First-principles data

oxidative addition (OA) of gaseous CH4 to gaseous Ir(acac)(CO) giving gaseous IrH(acac)(CH3)(CO), acac: acetylacetonate / transition-state theory with Eckart tunneling on ωB97M-V//ωB97X-D3(BJ) (remark: this method missed its lab check on rates; in ωB97M-V at 300 °C it's limited by collisions, so only an upper bound; overstated, as the saddle lies below the reactants; may be far slower at low pressure) / log10 of the high-pressure-limit rate constant (cm³ molecule⁻¹ s⁻¹) at 100 °C: -9.2 / log10 of the high-pressure-limit rate constant (cm³ molecule⁻¹ s⁻¹) at 200 °C: -9.2 / log10 of the high-pressure-limit rate constant (cm³ molecule⁻¹ s⁻¹) at 300 °C: -9.2 / log10 of the high-pressure-limit rate constant (cm³ molecule⁻¹ s⁻¹) at 400 °C: -9.1
gas-phase oxidative addition of Si2H6 to RhCl(CO)2 to form Rh(SiH3)2Cl(CO)2 / transition-state theory with Eckart tunneling on r2SCAN-D4//ωB97X-D3(BJ) (remark: the same calculation in ωB97M-V missed its lab check on rates; in ωB97M-V at 300 °C it's limited by collisions, so only an upper bound; overstated, as the saddle lies below the reactants; may be far slower at low pressure) / log10 of the high-pressure-limit rate constant (cm³ molecule⁻¹ s⁻¹) at 100 °C: -9.5 / log10 of the high-pressure-limit rate constant (cm³ molecule⁻¹ s⁻¹) at 200 °C: -9.4 / log10 of the high-pressure-limit rate constant (cm³ molecule⁻¹ s⁻¹) at 300 °C: -9.4 / log10 of the high-pressure-limit rate constant (cm³ molecule⁻¹ s⁻¹) at 400 °C: -9.5
gas-phase reaction CoCp(CO) + SiH3OH → CoH(OSiH3)Cp(CO), second reactant: a molecular model of a lone silanol, in its smallest model; surface modeled: silica / transition-state theory with Eckart tunneling on r2SCAN-D4//ωB97X-D3(BJ) (remark: not checked against measurements; needs a change of spin, so may be far slower) / decadic logarithm of the infinite-pressure rate coefficient in cm³ s⁻¹ molecule⁻¹ for the singlet route at 100 °C: -20.9 / decadic logarithm of the infinite-pressure rate coefficient in cm³ s⁻¹ molecule⁻¹ for the singlet route at 200 °C: -19.9 / decadic logarithm of the infinite-pressure rate coefficient in cm³ s⁻¹ molecule⁻¹ for the singlet route at 300 °C: -19.1 / decadic logarithm of the infinite-pressure rate coefficient in cm³ s⁻¹ molecule⁻¹ for the singlet route at 400 °C: -18.6
the gas-phase ligand exchange WCl5 + Si2H6 → WHCl4 + SiH3SiH2Cl / transition-state theory with Eckart tunneling on r2SCAN-D4//ωB97X-D3(BJ) (remark: not checked against measurements; strong spin-orbit coupling is left out) / log10 of the high-pressure-limit rate constant (cm³ molecule⁻¹ s⁻¹) at 100 °C: -23.0 / log10 of the high-pressure-limit rate constant (cm³ molecule⁻¹ s⁻¹) at 200 °C: -21.2 / log10 of the high-pressure-limit rate constant (cm³ molecule⁻¹ s⁻¹) at 300 °C: -20.0 / log10 of the high-pressure-limit rate constant (cm³ molecule⁻¹ s⁻¹) at 400 °C: -19.1
gas-phase formation of MoO(CH3O)F3 and HF from MoOF4 and CH3OH by protonolysis / transition-state theory with Eckart tunneling on CCSD(T)//ωB97X-D3(BJ) (remark: the same calculation in ωB97M-V missed its lab check on rates; its basis overbinds saddles with such heavy atoms, so the barrier is probably too low) / log10 of the high-pressure-limit rate constant (cm³ molecule⁻¹ s⁻¹) at 100 °C: -14.3 / log10 of the high-pressure-limit rate constant (cm³ molecule⁻¹ s⁻¹) at 200 °C: -14.2 / log10 of the high-pressure-limit rate constant (cm³ molecule⁻¹ s⁻¹) at 300 °C: -14.1 / log10 of the high-pressure-limit rate constant (cm³ molecule⁻¹ s⁻¹) at 400 °C: -14.0
gas-phase ligand exchange Rh(CH2CHCHCH2)Cp + Al(CH3)3 → Rh(CH2CHCHCH2)(CH3) + Al(CH3)2Cp / transition-state theory with Eckart tunneling on PW6B95-D3(BJ)//ωB97X-D3(BJ) (remark: not checked against measurements; in ωB97M-V at 300 °C it's limited by the products' separation, so only an upper bound) / log10 of the high-pressure-limit rate constant (cm³ molecule⁻¹ s⁻¹) at 100 °C: -32.9 / log10 of the high-pressure-limit rate constant (cm³ molecule⁻¹ s⁻¹) at 200 °C: -27.6 / log10 of the high-pressure-limit rate constant (cm³ molecule⁻¹ s⁻¹) at 300 °C: -24.1 / log10 of the high-pressure-limit rate constant (cm³ molecule⁻¹ s⁻¹) at 400 °C: -21.6
gas-phase silylation SiHCl3 + SiHCl3 → SiHCl2SiCl3 + HCl / transition-state theory with Eckart tunneling on CCSD(T)//ωB97X-D3(BJ) (remark: not checked against measurements) / log10 of the high-pressure-limit rate constant (cm³ molecule⁻¹ s⁻¹) at 100 °C: -54.7 / log10 of the high-pressure-limit rate constant (cm³ molecule⁻¹ s⁻¹) at 200 °C: -46.2 / log10 of the high-pressure-limit rate constant (cm³ molecule⁻¹ s⁻¹) at 300 °C: -40.6 / log10 of the high-pressure-limit rate constant (cm³ molecule⁻¹ s⁻¹) at 400 °C: -36.7
reaction Zn(CH3)2(g) + SiH4(g) → Zn(SiH3)(CH3)(g) + CH4(g) / transition-state theory with Eckart tunneling on ωB97M-V//ωB97X-D3(BJ) (remark: not checked against measurements) / log10 of the high-pressure-limit rate constant (cm³ molecule⁻¹ s⁻¹) at 100 °C: -37.4 / log10 of the high-pressure-limit rate constant (cm³ molecule⁻¹ s⁻¹) at 200 °C: -32.2 / log10 of the high-pressure-limit rate constant (cm³ molecule⁻¹ s⁻¹) at 300 °C: -28.6 / log10 of the high-pressure-limit rate constant (cm³ molecule⁻¹ s⁻¹) at 400 °C: -26.0